Compound & Space group & Method & Remark & Result \\
\hline
Cd$_3$MgSeTe$_3$ & Amm2 & GGA-PBEsol & - & Debye temperature from elastic constants 169.4 K \\
BrI$_3$N$_4$Th$_4$ & I4mm & r²SCAN & - & lowest zone-centre optic mode frequency (negative when imaginary) 55.84 cm-1; average electronic part of the relative permittivity 5.195; isotropically averaged refractive index n(λ → ∞) 2.279; Δn (n$_e$ − n$_o$) -0.324 \\
C$_2$STa$_4$Zn & P$\bar{6}$m2 & r²SCAN & - & electron-phonon resistivity at 300 K 50 uOhm cm \\
AlO$_4$Ta & Cmmm & GGA-PBEsol & - & compression modulus 228 GPa \\
Al$_2$InP$_2$Sb & Imm2 & CAM-B3LYP & - & computed band-gap energy 3.6 eV \\
CdCu$_3$O$_4$ & R3m & PBEsol+U & - & mean density of states in a window of roughly ±0.2 eV centred on E$_F$ 0.866 states/eV per atom \\
BaKSb & F$\bar{4}$3m & PBEsol+D3(BJ) & doubtful & electron effective mass 1.53 m₀ \\
Ti2NbMg & P4/mmm & PET-OMat-S (machine-learned potential) & - & compression modulus 68 GPa \\